crystal; symmetry; system; theory; remark; result; experimental value
orthorhombic In12Mg2PSn10Te23; #44; (010) surface plane; DFT-r2SCAN; -; γ_surf 0.23 J/m²; -
Pt2In3; P-3m1; -; RPBE; on (01−11); "potential of zero charge (RPBE) -0.77 V; double-layer capacitance (RPBE) 16.8 μF/cm²"; -
rhombohedral InO2Y; #166; -; r²SCAN+rVV10; -; "crystal density 5.82 g/cm3; cohesive energy E_c 5.84 eV atom⁻¹; DOS(E_F) 0.097 per eV per atom"; -
monoclinic Cd2MnPd3; #10; -; DFT-r2SCAN; -; magnetic moment 0.00 μB/atom; -
tetragonal ordered Hf0.5Zr0.5O2; #88; -; DFT-r2SCAN; -; magnetic moment 0.00 μB/atom; -
SrZnOS; P63mc; -; r²SCAN+rVV10; -; "crystal density 4.41 g/cm3; energy above the lowest-energy combination of other phases 0 meV atom⁻¹; cohesive energy E_c 4.47 eV atom⁻¹"; -
monoclinic Ga2O8SbTa; #13; -; DFT-HSE06; -; calculated band gap 4.70 eV; -
monoclinic ordered Cs0.5Na0.5Sn0.25Si2.75As2.5P0.5; #6; -; DFT-r2SCAN; -; "shear modulus μ 18 GPa; Young's modulus E 45 GPa"; -
rhombohedral Ce2O10UY2; #166; -; DFT-HSE06; -; calculated band gap 2.97 eV; -
Zr6N5; C2/m; -; DFT-r2SCAN; -; "crystal density 7.06 g/cm3; energy above the lowest-energy combination of other phases 0 meV atom⁻¹; cohesive energy E_c 7.07 eV atom⁻¹; DOS(E_F) 0.38 per eV per atom"; -
cubic Hf3N4; I-43d; -; DFT-r2SCAN; -; bulk modulus 216 GPa; bulk modulus = 250 GPa (cubic Th3P4 type, approximate, preliminary, pressure derivative fixed at 4)
cubic MnNNi3; #221; -; DFT-r2SCAN; -; mean atomic volume 10.6 Å^3/atom; -
fergusonite LuNbO4; #15; -; DFT-r2SCAN; -; mean atomic volume 11.9 Å^3/atom; -
La4Si4O13; Pc; -; DFT-r2SCAN; -; "crystal density 4.75 g/cm3; energy above the lowest-energy combination of other phases 28 meV atom⁻¹; cohesive energy E_c 6.80 eV atom⁻¹"; -
monoclinic Ba3KMgN8Ta3; #14; (010) surface plane; DFT-r2SCAN; may be polar; γ_surf 1.20 J/m²; -
HgZnSeS; R3m; -; DFT-r2SCAN; -; formation energy per atom -0.52 eV atom⁻¹; -
rhombohedral BiF24P7Pt2; #160; -; HSE06+D3; -; "bandgap calculated with spin–orbit coupling (SOC) 3.96 eV; crystal density 3.66 g/cm3; energy above the lowest-energy combination of other phases 108 meV atom⁻¹"; -
orthorhombic Rh2Te7Ti; #59; -; r²SCAN+D4; -; magnetic moment 0.00 μB/atom; -
triclinic O12STe3; #2; -; r²SCAN+D4; -; "crystal density 5.23 g/cm3; energy above the lowest-energy combination of other phases 27 meV atom⁻¹"; -
Pd2CuAg; R-3m; (10-17) surface; r²SCAN+rVV10; -; work function 4.80 eV; -
Dy4Cu6S9; P-3m1; -; DFT-r2SCAN; -; bulk modulus 71 GPa; -
tetragonal Ag2CdGeSe4; #82; (110) surface plane; the study of adsorption in HSE06+D4 (starting from r²SCAN+rVV10's structures); -; "adsorption energy of oxygen from HSE06 with the D4 dispersion correction 2.01 eV; adsorption energy of sulfur from HSE06 with the D4 dispersion correction 0.37 eV; oxygen adsorption energy minus sulfur adsorption energy using HSE06 with the D4 dispersion correction 1.65 eV"; -
tetragonal Cs3CuF12Pb4; #121; -; DFT-HSE06; -; formation energy per atom -2.35 eV atom⁻¹; -
monoclinic Bi2NaO8Ti2Tl; #4; -; r²SCAN+rVV10, without spin-orbit coupling, averaged at 300 K, over all directions; -; average effective mass of holes 0.98 m₀; -